Formula, Space group, System, Method, Remark, Result
vanadium aluminum germanide V6AlGe, "Pm-3, cubic", "neutral vanadium-on-germanium antisite, 32-atom supercell, elemental reference states", MACE-MPA-0 (machine-learned potential), -, defect formation energy 1.39 eV
titanium palladium germanide TiPdGe, "P31m, trigonal", "ruthenium incorporated on the titanium sublattice, 1 of 9 replaced", r2SCAN, -, cell length a 6.548 angstrom; lattice parameter c 3.745 angstrom; average distance from the impurity site to the 11 nearest atoms 2.836 angstrom; ΔV_atom/V_atom -0.727 %
Zn8SSeTe6, "Pmm2, orthorhombic", "neutral vacancy on the tellurium sublattice (site 1 of 3), 32-atom supercell", DD-r2SCANH, -, calculated largest energy gap near the Fermi level 2.331 eV; calculated energy of the lowest unoccupied state relative to the highest occupied state 2.331 eV
Y-Rh-Pt compound Y2RhPt5, "Pbam, orthorhombic", -, PBEsol, -, density of states within about 0.4 eV of the Fermi energy 0.763 states/eV per atom
lanthanum molybdenum carbide La2Mo2C3, "C2/m, monoclinic", "(010) surface, 6.9 Å slab", r2SCAN, -, surface energy γ 1.63 J/m²
mercury lead oxide HgPbO3, "R-3, rhombohedral", "(11-20) surface, 8.7 Å slab", LDA, -, ionization potential (IP) 6.75 eV
Bi2In2Sb2Te9, "Cm, monoclinic", -, r2SCAN+D3(BJ), -, average interlayer spacing 10.34 angstrom
manganese iron germanide Mn2Fe3Ge3, "R-3m, rhombohedral", -, rVV10, doubtful, magnetic moment per atom 0.26 Bohr magnetons per atom
Pt3Ni4, R3m, -, PET-OMat-S (machine-learned potential), -, G_VRH 83.77 GPa; E_Hill 222.4 GPa; elastic stiffness c11 362.1 GPa; elastic stiffness c12 163.8 GPa; elastic stiffness c13 137.7 GPa; elastic stiffness c33 337.8 GPa
W3VS4Te4, "P3m1, trigonal", "selenium incorporated on the tellurium sublattice (site 2 of 4), 1 of 16 replaced", PBEsol, doubtful: it includes the strain energy of another functional's geometry, substitutional energy -1.02 eV
lanthanum yttrium phosphide LaY4P5, "Immm, orthorhombic", -, SevenNet-0 (machine-learned potential), -, K0 82 GPa
Au-Ag-Sn compound Au4Ag4Sn, "I4/mmm, tetragonal", "(110) surface, 12.6 Å slab", r2SCAN, doubtful, electron work function 4.57 eV
CuGa2AsSe2, Cmc21, "(010) surface, 3.4 Å film", r2SCAN+SOC, doubtful: it includes the strain energy of another functional's geometry, surface energy γ 0.31 J/m²
Sr-Pd-Cu compound Sr3PdCu, -, "slab cut parallel to the (010) plane, about 8 Å thick, orientation given in the ordered crystal's axes, with barium in place of the outermost strontium", r2SCAN, -, electron work function 2.36 eV
CsPrS2, P63/mmc, -, r2SCAN, -, density of states within about 0.4 eV of the Fermi energy 0.669 states/eV per atom; spin polarisation of the electronic states near the Fermi level 100 %; maximum site-projected spin moment 1.917 μ_B
Nb-Pd-Ga compound Nb6PdGa, "Pm-3, cubic", -, r2SCAN+rVV10, -, density of states within about 0.4 eV of the Fermi energy 1.172 states/eV per atom